* Ti5Si3 (P63/mcm, hexagonal), V_Si–Ar complex, Ar in 8-fold Ti coordination: r2SCAN meta-GGA (remark: not checked against measurements) binding energy Eb between the vacancy and the Ar interstitial (zero-point vibrations omitted, positive if binding is favourable) 0.80 eV, Eb of interstitial Ar to the vacancy (with ZPE, Eb > 0 for attraction) 0.81 eV